Computed values

Within the study of a defect (r2SCAN+rVV10, against HSE06's band edges), a B substitutional on Sb in orthorhombic Sr₅Sb₂O₂ (space group Ima2, No. 46) is found to have an E_form (mid-gap Fermi level, growth conditions favoring the defect) of 2.26 eV and a defect formation energy at mid-gap on the lowest-energy site under the most favorable growth conditions of 2.26 eV. Within the study of a defect (r2SCAN, against HSE06's band edges, with one trapped carrier's self-interaction removed), a Rb substitutional on Ba in trigonal BaCa₂O₃ (space group P-3m1, No. 164) is found to have an E_form (mid-gap Fermi level, growth conditions favoring the defect) of -0.86 eV and a defect formation energy at mid-gap on the lowest-energy site under the most favorable growth conditions of -0.86 eV. A Sb substitutional on Ti in LiNbO3-type zinc metatitanate (space group R3c, No. 161) was studied in the study of a defect (r2SCAN, against HSE06's band edges), where its E_form (mid-gap Fermi level, growth conditions favoring the defect) equals -0.61 eV. Within the study of a defect (r2SCAN, against HSE06's band edges), interstitial Pd in ScGa3N4 (space group Cm) is found to have an E_form (mid-gap Fermi level, growth conditions favoring the defect) of 5.15 eV and a ΔEf of the interstitial (EF at mid-gap, μ of the pure element) of 4.12 eV. Na on Cd's site in Cd2ZnTe3 (space group Cc) was studied in the study of a defect (r2SCAN+rVV10, against HSE06's band edges), where its E_form (mid-gap Fermi level, growth conditions favoring the defect) equals 0.48 eV. An In substitutional on C in rhombohedral Ag₂Zn(CO₃)₂ (space group R-3, No. 148) was studied in the study of a defect (r2SCAN, against HSE06's band edges, with one trapped carrier's self-interaction removed), where its E_form (mid-gap Fermi level, growth conditions favoring the defect) equals 3.02 eV. Fe in an interstitial position in rhombohedral PtGe₆₄ (space group R-3m, No. 166) was studied in the study of a defect (r2SCAN, against HSE06's band edges), where its E_form (mid-gap Fermi level, growth conditions favoring the defect) equals 2.27 eV and its ΔEf of the interstitial (EF at mid-gap, μ of the pure element) equals 2.17 eV. Within the study of a defect (r2SCAN, against HSE06's band edges), Na on Sr's site in Ruddlesden-Popper Sr2TiO4 (space group I4/mmm) is found to have an E_form (mid-gap Fermi level, growth conditions favoring the defect) of 0.51 eV and a defect formation energy at mid-gap on the lowest-energy site under the most favorable growth conditions of 0.51 eV. Within the study of a defect (r2SCAN, against HSE06's band edges, with one trapped carrier's self-interaction removed), interstitial Ca in Sr2Hf3O8 (space group C2/m) is found to have an E_form (mid-gap Fermi level, growth conditions favoring the defect) of -0.65 eV and a ΔEf of the interstitial (EF at mid-gap, μ of the pure element) of -1.84 eV. Co in an interstitial position in wolframite indium orthotantalate (space group P2/c, No. 13) was studied in the study of a defect (r2SCAN, against HSE06's band edges), where its E_form (mid-gap Fermi level, growth conditions favoring the defect) equals 0.78 eV and its ΔEf of the interstitial (EF at mid-gap, μ of the pure element) equals 0.78 eV. Within the study of a defect (r2SCAN+rVV10, against HSE06's band edges), Zr on Nb's site in Tl5Nb2S4Br9 (space group Immm) is found to have an E_form (mid-gap Fermi level, growth conditions favoring the defect) of 0.60 eV. Within the study of a defect (r2SCAN+rVV10, against HSE06's band edges, with one trapped carrier's self-interaction removed), Cu on In's site in AgMg2InTe4 (space group I-42m) is found to have an E_form (mid-gap Fermi level, growth conditions favoring the defect) of 0.96 eV. Within the study of a defect (r2SCAN, against HSE06's band edges, with one trapped carrier's self-interaction removed), Li on Ga's site in wurtzite GaN (space group P63mc) is found to have an E_form (mid-gap Fermi level, growth conditions favoring the defect) of 3.15 eV. Cu on In's site in InAl3N4 (space group Cm) was studied in the study of a defect (r2SCAN, against HSE06's band edges), where its E_form (mid-gap Fermi level, growth conditions favoring the defect) equals 2.59 eV. Within the study of a defect (r2SCAN, against HSE06's band edges), H in an interstitial position in triclinic Ag₃Cu₃P₂S₈ (space group P1, No. 1) is found to have an E_form (mid-gap Fermi level, growth conditions favoring the defect) of 1.84 eV. Co in an interstitial position in gamma-magnesium orthogermanate was studied in the study of a defect (r2SCAN, against HSE06's band edges), where its E_form (mid-gap Fermi level, growth conditions favoring the defect) equals 4.24 eV and its ΔEf of the interstitial (EF at mid-gap, μ of the pure element) equals 4.24 eV.